Within optB86b-vdW, a neutral Se vacancy (site 5 of 7) in Hf3ZrSe7Te (P3m1) (36-atom cell) is found to have a near-Fermi-level density of states (DOS, window half-width ≈ 0.4 eV) of 0.343 states/eV per atom.
PtHf6Te2 (P-62m) was studied in PET-OMat-S (machine-learned potential), where its volume per atom equals 21.4 Å^3/atom.
Within PBEsol+DMFT, Bi substituting for Rh in MgRhF6 (R-3) (1 in 4) is found to have a largest paramagnetic-state d-shell local moment at long times of 0.922 Bohr magnetons and a largest instantaneous d-electron local moment of 1.336 Bohr magnetons.
A Si atom occupying a Ga lattice site in GaMg3Ca2 (R-3m) (Si doping level: 12.5%) was studied in r2SCAN, where its lattice parameter a equals 6.000 Å, its cell parameter along the c axis equals 14.78 Å, its average nearest-neighbor distance at the 6-coordinate dopant site equals 2.992 Å and its volume change per atom equals -0.428 %.